DFT results

Compound & System & Method & Remark & Potential step at an electron density of 3×10¹³ cm⁻² [mV] \\
\hline
a 4-layer stack of MoSe2 in AbA BcB CaC AbA stacking & sites lettered from the bottom, anions in capitals, doped by two symmetric gates, carriers at 300 K, atoms held fixed, steps are vacuum above minus below, each extrapolated to the plane midway between the outermost atoms & rev-vdW-DF2 with spin-orbit coupling & the same calculation in r2SCAN+rVV10 missed its lab check & -42.0 \\